binary-encounter-Bethe (BEB) theory on G0W0 levels//ωB97X-D3(BJ) run on gaseous TaO2I, name: iododioxotantalum (remark: not checked against measurements) finished: 12 eV total electron ionisation (EI) cross-section = 0.599 Å², 15 eV total electron ionisation (EI) cross-section = 2.61 Å², 20 eV total electron ionisation (EI) cross-section = 5.67 Å², 30 eV total electron ionisation (EI) cross-section = 9.46 Å², 50 eV total electron ionisation (EI) cross-section = 12.3 Å², 70 eV total electron ionisation (EI) cross-section = 12.9 Å²
LAK on r2SCAN geometries run on a-InGaZnO (In:Ga:Zn = 3:2:1), O atom (bonded to 1 In and 2 Ga; 3.47 Å from the defect) at interstitial H (charge -1; as a hydroxyl; nearest metals Ga at 2.5 Å, In at 2.7 Å, In at 2.9 Å, In at 2.9 Å and In at 3.0 Å) (remark: such values missed their lab check; a learned potential made the glass; it may ionize in a larger cell; metals trap two of the electrons, and in HSE06 such forms are almost never as stable as charge +1; includes a lasting rearrangement of the glass) finished: ¹⁷O quadrupole coupling C_Q (eQV_zz/h) = -4.17 MHz
r2SCAN+rVV10//rev-vdW-DF2 run on the reaction NH3* → NH2* + H* on Sc/Si-terminated ScSi(010) (axes c < a < b) (remark: the same calculation in rev-vdW-DF2 missed its lab check) finished: ETS − EIS, with the adsorbed reactant as initial state = 1.15 eV, transition-state energy relative to the gas-phase reactant = 0.06 eV
r2SCAN+rVV10 run on antipolar Pbca phase of Hf0.5Zr0.5O2 with Ca substituted on 6.25% of the cation sites and 3.12% of the O sites vacant for charge compensation, clamped to the polar phase's (111) plane at -2% biaxial strain, in its own lowest orientation, one quasi-random Hf15Zr15Ca2O62 cell (remark: not checked against measurements) finished: smallest of the three pseudocubic lattice parameters = 4.997 angstrom, intermediate axis length of the pseudocubic unit cell = 5.083 angstrom, max(apc, bpc, cpc) = 5.221 angstrom
TASK on r2SCAN+rVV10 geometries run on a shorted capacitor of tetragonal (P4mm) BaTiO3 (001) between Pt(001) electrodes, 17 cation planes thick, ending in TiO2, fcc Pt strained to fit the film, abrupt single-domain model, with Nb in place of all the outermost cations at its top interface, polarized toward the top interface, reached by spontaneous reversal from the opposite polarity (remark: the same calculation in HSE06 missed its lab check) finished: n-type SBH (polarization away from the interface) = 0.58 eV, Φn (P pointing toward the interface) = 0.87 eV, hole Schottky barrier height with polarization pointing away from the interface = 2.05 eV, φBp at the interface where P points from the film into the electrode = 1.75 eV
HSE06 run on dangling bond on a Ge atom back-bonded to three Ge atoms, with H added, near the interface between GeO2 and Ge(110), 0.9 Å into the Ge from interface 1 (remark: one site in one model; a lower structure may be missing; not checked against measurements) finished: energy of the passivation reaction with respect to free H2 molecules, for a Fermi level at the center of the Ge bandgap (negative values exothermic) = -0.61 eV
HSE06 run on anatase TiO2 [#141], substitutional Co on the Ti site (Co_Ti), charge -1, spin 2, about Cs symmetry, nucleus: O with 2 Ti at 1.92 to 1.93 Å and 1 Co at 1.96 Å, 1.96 Å from the atom with the most spin finished: ¹⁷O isotropic hyperfine coupling constant = -15.0 MHz, anisotropic ¹⁷O hyperfine coupling constant b (A∥ = a + 2b) = -3.98 MHz, eQV_zz/h at the ¹⁷O nucleus = 1.49 MHz, EFG asymmetry parameter η = 0.22, ∫(ρ↑ − ρ↓) dV over the atom's Voronoi cell = 0.167 electrons, s contribution to the site's PAW-sphere spin magnetisation = 0.008 electrons
r²SCAN run on amorphous Si3N4 with NH2 and NH (rearranged configuration), one impact of a neutral 5 eV O atom, incident along the normal, aimed at a point 0.1 Å from the highest Si atom, on a line that passes 0.60 Å from H 0.7 Å above the top and 0.66 Å from N at the top, slab at 0 K, at the moment of the greatest force on the projectile (remark: not checked against measurements; one trajectory, not a mean; a learned potential made the glass) finished: potential energy with respect to the substrate at rest and the projectile at infinite separation = 2.07 eV